DFT results

| formula | case | method | remark | result |
|---|---|---|---|---|
| Gd-doped tetragonal (P42/nmc) Hf₀.₇₅Zr₀.₂₅O₂ with Gd on 12.5% of cation sites and compensating vacancies on 3.12% of O sites | stress-free, Hf₂₁Zr₇Gd₄O₆₂ SQS supercell, one configuration | r2SCAN+rVV10 | nearer to cubic than to tetragonal | effective coordination number of Gd 7.8; mean bond length of Gd 2.351 Å; effective coordination number of Hf 6.7; mean bond length of Hf 2.143 Å; effective coordination number of Zr 7.1; mean bond length of Zr 2.160 Å |
| P42/nmc tetragonal HfO₂:(Gd,F), Gd on 12.5% of cation sites, F on 6.25% of anion sites | stress-free, Hf₂₈Gd₄O₆₀F₄ SQS supercell, one configuration | r2SCAN+rVV10 | the tetragonal cell is distorted, and is tetragonal only on average | effective coordination number of Gd 7.5; mean bond length of Gd 2.329 Å; effective coordination number of Hf 6.6; mean bond length of Hf 2.133 Å; effective coordination number of O 3.3; mean bond length of O 2.147 Å |